Simulation summary

Calculations on Sc3CuC [Pm-3m] with r²SCAN+rVV10 yield a density ρ of 3.96 g/cm^3, a cohesion energy of 5.24 eV atom⁻¹ and a D(E_F) of 0.58 per eV per atom.

With r2SCAN, we obtain for KZnHF2 [P4/mmm] a density ρ of 3.81 g/cm^3, an energy relative to the most stable decomposition products of 64 meV/atom and a cohesion energy of 3.23 eV atom⁻¹.

With r²SCAN+rVV10, we obtain for monoclinic BaScBr5 [C2/c, no. 15] a density ρ of 4.41 g/cm^3, an energy relative to the most stable decomposition products of 91 meV/atom and a cohesion energy of 4.10 eV atom⁻¹.

With r2SCAN, we obtain for rhombohedral Ba5Nd6O5(BO3)6 [R3m, no. 160] a density ρ of 5.62 g/cm^3.

With r2SCAN, we obtain for orthorhombic SbF3 [Cmc21, no. 36] a density ρ of 4.38 g/cm^3, an energy relative to the most stable decomposition products of 51 meV/atom and a cohesion energy of 3.73 eV atom⁻¹. Experimentally, SbF3 (Ama2) has a cohesive energy of 3.66 eV per atom (heats of formation). Experimentally, SbF3 (orthorhombic, Ama2) has a density of 4.379 g/cm³ (294 K).

Calculations on monoclinic Ti2Se2S [P21/m, no. 11] with r2SCAN yield a density ρ of 4.71 g/cm^3, an energy relative to the most stable decomposition products of 21 meV/atom, a cohesion energy of 4.92 eV atom⁻¹ and a D(E_F) of 0.39 per eV per atom.

Calculations on tetragonal LaTc2Si2 [I4/mmm, no. 139] with r2SCAN yield a density ρ of 7.04 g/cm^3, a cohesion energy of 5.79 eV atom⁻¹ and a D(E_F) of 0.655 per eV per atom.

With r2SCAN, we obtain for cubic LiSr2CuH6 [Pm-3m, no. 221] a density ρ of 3.89 g/cm^3, an energy relative to the most stable decomposition products of 26 meV/atom and a cohesion energy of 2.79 eV atom⁻¹.

Calculations on cubic KIrO3 [Pm-3m, no. 221] with r2SCAN yield a density ρ of 7.78 g/cm^3, an energy relative to the most stable decomposition products of 171 meV/atom, a cohesion energy of 4.36 eV atom⁻¹ and a D(E_F) of 0.40 per eV per atom. Measurements on KIrO3 (KSbO3 type, Pn-3) find a density of 6.5 g/cm³.

With r²SCAN+rVV10, we obtain for trigonal GeSb2Te4 a density ρ of 6.33 g/cm^3 and a cohesion energy of 2.91 eV atom⁻¹. Measurements on it find a density of 6.467 g/cm³ (stable, layered, calculated from lattice parameters).

Calculations on Ni2MnIn [Fm-3m] with PBE yield a density ρ of 8.57 g/cm^3, an energy relative to the most stable decomposition products of 97 meV/atom, a cohesion energy of 4.01 eV atom⁻¹ and a D(E_F) of 0.68 per eV per atom.

With r²SCAN+rVV10, we obtain for tetragonal BiAl2S4 [P4/nnc, no. 126] a density ρ of 3.87 g/cm^3, an energy relative to the most stable decomposition products of -19 meV/atom and a cohesion energy of 4.22 eV atom⁻¹.

With r2SCAN, we obtain for triclinic Y2ZrO5 [P-1, no. 2] a density ρ of 5.33 g/cm^3 and a cohesion energy of 7.35 eV atom⁻¹.

Calculations on γ-brass Au5Cd8 with r2SCAN yield a density ρ of 12.51 g/cm^3, an energy relative to the most stable decomposition products of 48 meV/atom, a cohesion energy of 2.14 eV atom⁻¹ and a D(E_F) of 0.14 per eV per atom.

With r²SCAN+D4, we obtain for beta-CdC2O4 a density ρ of 4.11 g/cm^3 and an energy relative to the most stable decomposition products of 88 meV/atom.

With r²SCAN+D4, we obtain for tetragonal WOI4 [I4/m, no. 87] a density ρ of 6.21 g/cm^3, an energy relative to the most stable decomposition products of -2 meV/atom and a D(E_F) of 0.11 per eV per atom.

Calculations on orthorhombic BiSbSe2S [Pnma, no. 62] with r²SCAN+rVV10 yield a density ρ of 6.34 g/cm^3, an energy relative to the most stable decomposition products of 7 meV/atom and a cohesion energy of 3.13 eV atom⁻¹.

With r2SCAN, we obtain for monoclinic InAlS2 [C2/c, no. 15] a density ρ of 3.45 g/cm^3, an energy relative to the most stable decomposition products of 52 meV/atom and a cohesion energy of 3.93 eV atom⁻¹.

With rev-vdW-DF2, we obtain for LuOI [P4/nmm] a density ρ of 7.73 g/cm^3 and an energy relative to the most stable decomposition products of -80 meV/atom.

With r²SCAN+rVV10, we obtain for monoclinic SrP2 [P21/m, no. 11] a density ρ of 3.23 g/cm^3, an energy relative to the most stable decomposition products of 109 meV/atom, a cohesion energy of 3.87 eV atom⁻¹ and a D(E_F) of 0.30 per eV per atom.

Calculations on orthorhombic SrIn4P [Cmcm, no. 63] with r2SCAN yield a density ρ of 5.70 g/cm^3, an energy relative to the most stable decomposition products of 100 meV/atom, a cohesion energy of 2.86 eV atom⁻¹ and a D(E_F) of 0.35 per eV per atom.

Calculations on orthorhombic Y3Co [Pnma, no. 62] with r2SCAN yield a density ρ of 5.12 g/cm^3, an energy relative to the most stable decomposition products of 28 meV/atom, a cohesion energy of 4.30 eV atom⁻¹ and a D(E_F) of 0.98 per eV per atom.

Calculations on monoclinic Tl2CuNbTe4 [C2, no. 5] with r²SCAN+rVV10 yield a density ρ of 6.97 g/cm^3, an energy relative to the most stable decomposition products of 55 meV/atom and a cohesion energy of 3.53 eV atom⁻¹.

With r²SCAN+rVV10, we obtain for tetragonal ZnBeTe2 [I-42d, no. 122] a density ρ of 5.45 g/cm^3, an energy relative to the most stable decomposition products of 6 meV/atom and a cohesion energy of 3.14 eV atom⁻¹.